DFT results

According to revPBE, NaYSe2 in R-3m, no. 166 (-2.4% (0001) biaxial strain) has an E_strain of 9.245 meV atom⁻¹ and a mean in-plane stress σ∥ (positive = tensile) of -2.349 GPa.
According to PET-MAD-S 1.6 (machine-learned potential), 2H-LiNbS2 in P63/mmc (-1.5% uniaxial strain along [0001]) has an E_strain of 1.445 meV atom⁻¹ and a uniaxial stress (+ tensile, − compressive) of -1.983 GPa.
According to LAK, Na2O in Fm-3m (-1% uniaxial strain along [001]) has an E_strain of 0.379 meV atom⁻¹ and a uniaxial stress (+ tensile, − compressive) of -0.926 GPa.
According to LDA, zinc-blende InP in F-43m, no. 216 (ε_[001] = +0.75%, uniaxial) has an E_strain of 0.254 meV atom⁻¹ and a uniaxial stress (+ tensile, − compressive) of 0.464 GPa.
At the PET-OMAD-S (machine-learned potential) level, rock-salt CaS in Fm-3m (+1.2% uniaxial strain along [001]) shows an E_strain of 1.205 meV atom⁻¹ and a uniaxial stress (+ tensile, − compressive) of 1.411 GPa.
At the PBEsol level, AlBP2 in R3m, no. 160 (under uniaxial strain of +2% in the [11-20] direction, other dimensions fixed) shows an E_strain of 3.554 meV atom⁻¹ and a uniaxial stress (+ tensile, − compressive) of 3.700 GPa.
At the rigid-ion Morse (force field) level, Mg2SiO4 in Fd-3m (+0.8% uniaxial strain along [001]) shows an E_strain of 0.425 meV atom⁻¹ and a uniaxial stress (+ tensile, − compressive) of 1.748 GPa.
According to CHGNet 0.3.0 (machine-learned potential), AlB2-type ScB2 (-0.8% (10-10) biaxial strain) has an E_strain of 0.963 meV atom⁻¹ and a mean in-plane stress σ∥ (positive = tensile) of -1.839 GPa.